## Sc3LuC3 (Cc)
HSE06 hybrid DFT results
calculated band gap: 1.07 eV

## MoV3 (Immm)
WC results
calculated band gap: 0.00 eV

## Ga2Mn2Si(10-10) surface (P-3m1), 10.4-Å-thick slab
HSEsol results
calculated band gap: 0.00 eV

## In2Ga3AsSb4 (Imm2), (010) surface, 4.4 Å film
HISS results
calculated band gap: 1.28 eV